near-interface Zn_Hf in an a-HfO2/a-InGaZn4O7 stack, within a-HfO2, 1.0 Å beyond interface 2, first shell of 7 O; HSE06 (remark: one site in one model; involves a charge at which the stack's own anions bond to each other; not converged with the cell's size; this method missed its lab check; includes rebonding); ΔQ (0/-2) 21.1 amu^½ Å
β-Si3N4(0001) surface terminated with 6.0 NH2 and 6.0 NH per nm², band of the antisymmetric C-H stretch of CH2 bonded to C and N (mixed with the C-H stretch of CH3 bonded to N; 2 modes per cell) at the reacting site after the step N-Hf(NH2)(NEtMe)2* + NH3 → N-Hf(NH2)2(NEtMe)* + HNEtMe (earlier: Hf(NEtMe)4 binds at N-H and loses NEtMe as HNEtMe, then NH3 replaces the grafted group's NEtMe with NH2, releasing HNEtMe), 1.5 nm² per periodic cell; GGA-PBEsol (remark: the product may have lower forms); mean bond length ⟨r⟩ of the stretching bonds 1.118 Å
polar orthorhombic (Pca21) HfO2 with Mg on 6.25% of the cation sites and compensating vacancies on 3.12% of the O sites, (111) thin film, in-plane biaxial strain 0%, one Hf30Mg2O62 quasirandom supercell, homogeneous ferroelectric switching along the polar/spacer layer-exchange path; r2SCAN+rVV10; average anion displacement during polarization switching, measured against the cations 0.507 Å; effective anion charge averaged over the switching path -1.96 e
Zn2SnO4 (P4122) with Al on 3.12% of the Zn sites (7.7×10²⁰ cm⁻³), periodic array of neutral dopants, site beside 6 O, at the undoped r2SCAN lattice, no spin-orbit coupling; r²SCAN (remark: not checked against measurements); free electrons per dopant 1
bare Rh(111), ordered monolayer of the phosphonic acid C4H11O3P (R-PO(OH)2 → RPO3* + H2, R = butyl), 4.02 molecules per nm², 1 per cell; rev-vdW-DF2 (remark: this kind of calculation missed its lab check); height of the monolayer's topmost atom above that of the uncoated surface, excluding hydrogen atoms 6.9 Å
hydroxylated h-La2O3(0001) with 10.0 OH nm⁻², surface O atom (bonded to H and 2 La, and to Zr of the adsorbate; 0.2 Å above the adsorbate-free surface's top heavy atom) beside the adsorbed product of the step O-Zr(NEtMe)3* + H2O → O-Zr(NEtMe)2(OH)* + HNEtMe (earlier: Zr(NEtMe)4 binds at O-H and loses NEtMe as HNEtMe), surface coverage 0.83 nm⁻²; PBEsol ΔSCF on r2SCAN+rVV10 geometries (remark: its lab check passed, but had no case like this; one of several forms of this termination; the surface is metastable, as it has a lower form; the product may have lower forms; a little less sure, as it converged slowly); O 1s core-level binding energy (CLBE, from the surface's pre-adsorption vacuum level, aligned to one measured peak) 534.90 eV
amorphous InGaZnO_x (In/Ga/Zn molar ratio 2/3/1), O atom (neighbours Ga at 1.95 Å (which has 5 O), In at 2.18 Å (6 O), In at 2.18 Å (6 O), In at 2.32 Å (5 O)), defect-free, melt-quenched sample 4, broadened by 1 eV, energy scale aligned to the experimental peak of ZnO; r2SCAN with half a core hole (remark: such values missed their lab check; a learned potential made the glass); oxygen K-edge XAS onset (0.25 Mb cross-section threshold) 531.76 eV; spectral centroid Ec of the oxygen K-edge absorption in the range 528 to 548 eV 538.80 eV; O K-edge NEXAFS peak position (1st of 4) 533.3 eV; O K-edge XAS peak position (peak 2 of 4) 537.3 eV; position of the 3rd of 4 oxygen K-edge X-ray absorption peaks 539.1 eV; energy of the 4th of 4 peaks in the oxygen K-edge X-ray absorption spectrum 544.2 eV
amorphous indium gallium oxide with an atomic In:Ga ratio of 3:1, In atom (with a share of the trapped electrons; neighbours O at 2.11, 2.13, 2.16 and 2.40 Å; nearest metal In at 2.86 Å; 1.75 Å from the defect) at an O vacancy with one H 3.2 Å away (charge -1; as H on metal; the missing O was bonded to 4 In; the metals nearest to the vacant site are In at 1.8 Å, In at 1.8 Å, In at 2.4 Å, In at 3.8 Å and In at 3.8 Å); HSE06 ΔSCF on r2SCAN geometries (remark: not checked against measurements; a learned potential made the glass; metals trap two of the electrons, and in HSE06 such forms are almost never as stable as charge +1; without the cell's charged background, about 0.2 eV higher per unit of positive charge); In 3d core-level shift (CLS) from the mean In binding energy in the pristine film -0.81 eV
orthorhombic titanium disilicide (space group Fddd), randomly distributed S_Si substitutional defects, Si-site fraction 18%, overall site fraction 11.9/100; GGA-PBEsol; shortest S–S distance 2.68 Å; closest S···Ti contact 2.40 Å; closest S···Si contact 2.36 Å; shortest Ti–Ti distance 2.98 Å; closest Ti···Si contact 2.48 Å; shortest Si–Si distance 2.39 Å
monoclinic gallium oxide, complex formed by a Si dopant on a Ga site and a Zn dopant on a Ga site, charge 0, on the Ga site with 4 O at 1.84 to 1.87 Å, atom: O with 1 Si at 1.62 Å, 1 Ga at 1.97 Å and 1 Zn at 1.99 Å, 1.6 Å from the defect; r2SCAN ΔSCF (remark: such values missed their lab check); O 1s BE shift referenced to the same crystallographic site in the pristine host 0.24 eV; O 1s core-level binding energy shift relative to the average over O sites in the perfect crystal 0.36 eV; initial-state component of the oxygen 1s XPS chemical shift, referenced to the same crystallographic site in the defect-free host -0.07 eV; final-state term of the O 1s CLS (referenced to the equivalent site in the defect-free bulk) 0.31 eV
m-phase ZrO2 (P21/c) containing gallium at 9.38% and vanadium at 9.38% of all cations, fully relaxed, single Zr26Ga3V3O64 SQS; r²SCAN; mean static relative permittivity at constant strain 22.4; minimum principal value of the static relative permittivity tensor at fixed strain 17.3; ε2^S (static, ε1^S ≤ ε2^S ≤ ε3^S, principal values) 23.7; highest principal static relative permittivity at constant strain 26.3
amorphous InGaZnO_x (In/Ga/Zn molar ratio 1/2/1), O atom (bonded to 3 Ga at 1.84 to 1.90 Å), pristine, quenched model 7; r²SCAN (remark: such values missed their lab check; a learned potential made the glass); ¹⁷O quadrupole coupling C_Q (eQV_zz/h) 5.25 MHz; EFG asymmetry parameter η 0.26
CH3CH2I* → CH2CH2I* + H* on Cp-precovered Mo(110) (2.3 Cp/nm²), slab cell with a surface area of 1.75 nm²; harmonic transition-state theory on RPBE//rev-vdW-DF2 (remark: the saddle is mainly another motion than the bond's breaking; further bonds break past the saddle); decadic logarithm of the forward rate coefficient in s⁻¹ at 200 °C 10.4; decadic logarithm of the forward rate coefficient in s⁻¹ at 300 °C 10.8; decadic logarithm of the forward rate coefficient in s⁻¹ at 400 °C 11.0
freestanding 1L h-BN, one impact of a neutral 15 eV Ar atom, incident along the normal, aimed at a point 0.1 Å from the middle of the widest gap between the top atoms, on a line that passes 1.35 Å from N at the top and 1.38 Å from B at the top, slab at 0 K, depths below the host's highest atom, negative above it; r2SCAN molecular dynamics (remark: one trajectory, not a mean); projectile depth d(t = 1.3 fs) -3.24 Å; projectile depth d(t = 8.9 fs) -2.59 Å; projectile depth d(t = 16.6 fs) -1.96 Å; projectile depth d(t = 26.7 fs) -1.32 Å; projectile depth d(t = 62.9 fs) -1.54 Å; projectile depth d(t = 87.6 fs) -2.15 Å
bimolecular gas-phase insertion step GeH2 + PtCl2(CO)2 → Pt(GeH2Cl)Cl(CO)2; PBE0-D3(BJ)//ωB97X-D3(BJ) (remark: the same calculation in ωB97M-V missed its lab check on transition metals' reaction enthalpies); molar reaction enthalpy ΔrH at T = 298 K -274.9 kJ mol⁻¹
Si(100)-(2×1) bearing one H and one OH per dimer, with the OH groups lined up along one side of the row, etch step (*Si)2(*SiH)Si(OH) + HF(g) + HF(g) → (*Si)2SiF(OH) + *SiH2 + HF(g) (HF breaking the Si-Si dimer bond, with a second HF as the proton's relay), 1.18 nm² slab cell; r2SCAN+rVV10 (remark: the surface is metastable, as it has a lower form); zero-point correction to the activation barrier from the adsorbed state -0.18 eV; zero-point contribution to the energy of the transition state above the separated reactants -0.01 eV; ZPE correction to ΔE_coads of both molecules before reaction 0.18 eV; ZPE correction to the reaction energy (separated reactants → separated products) 0.03 eV